{"formula": "Y2CuAs2", "sg": "P63/mmc", "case": "(11-20) surface, 8.1 Å film", "xc": "HSE06 hybrid DFT", "remark": "doubtful: it includes the strain energy of another functional's geometry", "specific surface energy [J/m^2]": 1.38}